1. Cu2SiS3 (space group Cmc2_1, orthorhombic), Sn atom occupying a Cu lattice site, 1 in 12: GGA-PBEsol ΔE_sub 2.3 eV
2. Ca-Au compound CaAu (space group Cmcm, orthorhombic), neutral Ca-site vacancy, 24-atom cell: r²SCAN density of states within about 0.4 eV of the Fermi energy 0.467 states/eV per atom
3. AgAlO2 (space group P63/mmc), Li substituting for Al, 1 in 8: DFT-LDA (remark: doubtful: the moment doesn't fit the electron count, so bands are partly filled on this k-mesh) total spin moment per cell 1.052 μ_B, largest atomic spin magnetic moment 0.077 μ_B
4. BiK3As6Se12 (space group P-3, trigonal), neutral Se antisite on the As site, 44-atom cell: r2SCAN+D3(BJ) calculated maximum bandgap in the neighbourhood of the Fermi energy 0.910 eV, calculated ε(lowest unoccupied) − ε(highest occupied) 0.000 eV
5. Mg-La-Y compound Mg3La4Y (space group P4/mmm, tetragonal), (1 1 0) surface, 5.4 Å film: HSEsol (remark: doubtful) density of states within about 0.2 eV of the Fermi energy 0.992 states/eV per atom
6. SrHfO3 (strontium hafnium oxide) (space group Pnma, orthorhombic), P atom occupying an O lattice site (site 1 of 2), 1 in 24: GGA-PBEsol total spin moment per cell 1 μ_B, largest atomic spin magnetic moment 0.438 μ_B
7. Eu2SeS3 (space group Imm2, orthorhombic): PET-OMat-S (machine-learned potential) isotropic aggregate V_S 1.923 km/s, Debye temperature derived from elastic moduli 216.5 K
8. Nb-V-Ir compound Nb2VIr5 (space group Amm2, orthorhombic): r²SCAN bulk modulus 298 GPa
9. BaAuIn2Ge (barium gold indium germanide) (space group I4mm, tetragonal), (1 0 0) surface, 9.3 Å film: r²SCAN vacuum work function 3.6 eV
10. CaNbO3 (calcium niobium oxide) (space group R3c, rhombohedral), (11-20) surface, 5.6 Å film: PBEsol+DMFT max. long-lived d moment (PM state) 0.680 μ_B, largest instantaneous d-shell magnetic moment 1.516 μ_B
11. Ti-Ta-Bi compound Ti2TaBi (space group P4/mmm, tetragonal), (1 1 0) surface, 4.9 Å film: HISS density of states within about 0.2 eV of the Fermi energy 0.696 states/eV per atom
12. InSiTe3 (space group P-31m, trigonal): HSE06+D3(BJ) calculated maximum bandgap in the neighbourhood of the Fermi energy 0.965 eV, calculated ε(lowest unoccupied) − ε(highest occupied) 0.965 eV
13. HgCd2S2Te (space group I-4m2, tetragonal), (1 0 0) surface, 10.8 Å film: HSE calculated min. direct gap 1.508 eV
14. Hf5MoSi4 (hafnium molybdenum silicide) (space group P4/m, tetragonal): r²SCAN cell parameter a 6.826 Å, unit-cell edge length c 3.690 Å, density 10.63 g/cc, mean nearest-neighbour (NN) spacing 2.575 Å, average distance between Hf and its 4 nearest neighbours 2.708 Å
15. Ir-Co compound Ir4Co (space group I4/m, tetragonal), (1 1 0) surface, 12.6 Å film: HSE12s magnetic moment per atom 0.5 Bohr magnetons per atom
16. Nb2Pd (space group I4/mcm), (101) surface, 9.9 Å film: BEEF-vdW density of states within about 0.2 eV of the Fermi energy 1.242 states/eV per atom
17. MgCuAs (magnesium copper arsenide) (space group P3m1, trigonal), (11-20) surface, 6.2 Å film: DFT-LDA E_vac − E_VBM 4.9 eV
18. Ru3Sn2S2 (ruthenium tin sulfide) (space group R-3m, rhombohedral), neutral Sn-site vacancy (6-fold site), 28-atom cell: HSE density of states within about 0.4 eV of the Fermi energy 0.602 states/eV per atom
19. Mg2HgZnS4 (magnesium mercury zinc sulfide) (space group I-42m, tetragonal): GGA-PBEsol second-order elastic constant C13 54.34 GPa, second-order elastic constant C33 75.62 GPa, second-order elastic constant C44 28.81 GPa, Poisson's ratio ν_H in the Hill approximation 0.353, longitudinal sound velocity v_l (polycrystalline) 4.672 km/s, isotropic aggregate V_S 2.228 km/s
20. Mn2Fe5Co (space group P-6m2): GGA-PBEsol Debye temperature derived from elastic moduli 687.2 K
21. Zn2Ba2O2SeTe (space group P3m1, trigonal), I atom occupying a Se lattice site, 1 in 4: r²SCAN (remark: doubtful: the moment doesn't fit the electron count, so bands are partly filled on this k-mesh) total spin moment per cell 0.778 μ_B, largest atomic spin magnetic moment 0.052 μ_B
22. TiCs2ClBr5 (space group I4mm, tetragonal), (1 0 0) surface, 7.5 Å film: DFT-LDA electron affinity (EA) 4.9 eV
23. Rb2ScAgF6 (rubidium scandium silver fluoride) (space group I4/mmm, tetragonal), Br atom occupying a F lattice site, 1 in 18: GGA-PBEsol calculated maximum bandgap in the neighbourhood of the Fermi energy 2.664 eV, calculated ε(lowest unoccupied) − ε(highest occupied) 2.664 eV
24. MnCoAlB2 (manganese cobalt aluminum boride) (space group Amm2, orthorhombic): r²SCAN cell volume per atom 9 Å³ per atom